Calculated properties

Task: estimate the r2SCAN+rVV10 result for AuNiSn (P-62m).
Answer: ΔE_f 0.1 eV per atom

Task: estimate the DFT-PBEsol result for In2Lu6N (Fm-3m).
Answer: ΔE_f -0.7 eV per atom

Q: What does SCAN give for PtAgCuAl (Pmmm) (remark: doubtful: it includes the strain energy of another functional's geometry)?
A: The ΔE_f is -0.5 eV per atom.

Task: estimate the rSCAN result for ordered GaTe0.5S0.5 (P4/mmm).
Answer: ΔE_f -0.2 eV per atom